Computed values

| Formula | Space group | Theory | Maximum ρλ over the transport axes [×10⁻¹⁶ Ω m²] |
|---|---|---|---|
| Sc2Pt9Ge | P4/mmm | r²SCAN | 19.1 |